| Crystal | Symmetry | Theory | Remark | Enthalpy of mixing ΔH_mix from the Cc end members CuAlSTe and CuAlSSe [meV atom⁻¹] |
|---|---|---|---|---|
| Al2Cu2S2SeTe | P1 | DFT-HSE06 | doubtful: it includes the strain energy of another functional's geometry | 8.305 |